First-principles data

K2CrO4 (Cmcm), on the lattice of Ag2CrO4 | r2SCAN | lowest zone-center optical phonon frequency (negative if imaginary): -171.6 cm⁻¹
CdZnHg<sub>2</sub>Te<sub>4</sub> (P-42m, #111), +1% uniaxial strain along [001] | PBEsol | lowest zone-center optical phonon frequency (negative if imaginary): 18.54 cm⁻¹
CdHgSSe (P3m1, #156), -3% biaxial strain in the (0001) plane | r2SCAN | lowest zone-center optical phonon frequency (negative if imaginary): 22.19 cm⁻¹
In<sub>3</sub>Al<sub>2</sub>BN<sub>6</sub> (P31m, #157), +1% uniaxial strain along [0001] | PBE | lowest zone-center optical phonon frequency (negative if imaginary): 135.1 cm⁻¹
Hf<sub>2</sub>ZrWN<sub>4</sub> (Cmmm, #65) | PET-OMat-S (machine-learned potential) | lowest zone-center optical phonon frequency (negative if imaginary): -106.2 cm⁻¹
4H-Ge (P6<sub>3</sub>/mmc, #194), +3.38% shear strain between [1-100] and [0001] | PBEsol | lowest zone-center optical phonon frequency (negative if imaginary): 46.54 cm⁻¹
CaHgAs (P6<sub>3</sub>/mmc, #194) | SevenNet-0 (machine-learned potential) | lowest zone-center optical phonon frequency (negative if imaginary): -62.59 cm⁻¹
AgSn3 (Pm-3m) | PBE | lowest zone-center optical phonon frequency (negative if imaginary): 27.38 cm⁻¹